Within DFT-r2SCAN, a (101) film of intermetallic V₈Pt (approx. thickness: 11 Å, orientation: {310} (parent cubic basis), substitution: Cr for outermost V) (remark: doubtful) is found to have an electronic DOS in a window of about ±0.2 eV centered on the Fermi energy of 0.882 states/eV per atom, a spin polarisation near the Fermi level of -1.52 % and a largest local spin magnetic moment μ_spin of 3.449 μ_B.